Computed values

1. Si3CGe2 (Cm), neutral Si vacancy (site 3 of 3), 36-atom cell: r2SCAN+SOC electronic density of states near the Fermi level (within about 0.4 eV) 0.160 states/eV per atom
2. Sn2PtS4Se2, neutral selenium vacancy (next to 1 Pt and 2 Sn) in a sheet, 27-atom cell, from the pure elements: DFT (r2SCAN) defect formation enthalpy ΔH_f 1.63 eV
3. tetragonal LaVO4 (I4_1/a), (001)-oriented surface, 8.9 Å film: r2SCAN+D3(BJ)-ATM calculated direct band gap 3.327 eV
4. Ga8P3As4Sb (Pm), Sn substituting for As (site 2 of 4), 1 in 8: DFT (r2SCAN) unit-cell edge length a 6.980 Å, lattice constant b 3.972 Å, length of lattice vector c 13.37 Å, ⟨d_NN⟩ (dopant site, 4-fold coordination) 2.561 Å, relative change in mean atomic volume 1.558 %
5. rhombohedral BaSrPtSi (R3m): PET-MAD-S 1.6 (machine-learned potential) bulk elastic modulus 20 GPa
6. Co2Ni2Cu3 (R-3m), (10-11) surface, 8.5 Å film: DFT-PBEsol electron work function 4.73 eV
7. Zr3S2Se4, neutral Zr vacancy (next to 4 S and 2 Se) in a sheet, 27-atom cell, from the pure elements: DFT (r2SCAN) defect formation enthalpy ΔH_f 7.27 eV
8. tetragonal Sr2CaCu2 (P4/mbm): r2SCAN+SOC electronic density of states near the Fermi level (within about 0.4 eV) 0.622 states/eV per atom
9. monoclinic MoReS3Se (Cm): r2SCAN+D3(BJ) electronic density of states near the Fermi level (within about 0.2 eV) 0.466 states/eV per atom
10. rhombohedral Ge2Si7C (R3m), (11-20)-oriented surface, 3.7 Å film: hybrid DFT (HSE06) (remark: doubtful) IP 5.00 eV
11. Ti3NbMn4 (Pmmm), V substituting for Ti (14-fold site), 1 in 12: DFT (r2SCAN) substitution energy -0.12 eV
12. tetragonal Sc4CSn2 (I4/mmm), (001)-oriented surface, 7.4 Å film: r2SCAN+D3(BJ)-ATM E_vac − E_CBM 3.47 eV